Computed values

[r2SCAN with HSE06 band edges] LiBeN [P2_1/c, monoclinic], V_Li center, growth conditions most conducive to defect formation (remark: further charges may be stable): formation energy with Fermi level in mid gap = 1.44 eV
[r2SCAN+rVV10] silicon monotelluride [C2, monoclinic]: layer electron affinity = 3.65 eV, layer thickness between outermost nuclei = 4.00 Å, layer spacing in the crystal = 7.06 Å, shortest contact between layers = 3.94 Å
[r2SCAN] Cu2BeSnSe4 [I-4], (110) surface, ending in Se over CuSn, from the bulk band edges: electron affinity = 4.81 eV
[r2SCAN with HSE06 band edges] Na5Pr4Si4O16F [I-4, tetragonal], V_F center, growth conditions most conducive to defect formation: formation energy with Fermi level in mid gap = -1.24 eV